Simulation summary

We ran DFT-r2SCAN on Y2FePt3Ge4 [#115] and found that its average partial charge on yttrium by Bader partitioning is 1.81 e, its average partial charge on iron by Bader partitioning is 0.32 e, its average partial charge on platinum by Bader partitioning is -1.39 e and its average partial charge on germanium by Bader partitioning is 0.05 e.
When CaHfGeO5 [C2/c] is calculated with DFT-r2SCAN, the average partial charge on calcium by Bader partitioning is 1.65 e, the average partial charge on hafnium by Bader partitioning is 2.75 e, the average partial charge on germanium by Bader partitioning is 2.46 e and the average partial charge on oxygen by Bader partitioning is -1.37 e.